DFT results

Calculations on P4SeO7 [P-1] (at 8 GPa) with HSE06+D3(BJ) yield a calculated energy gap of 3.9 eV.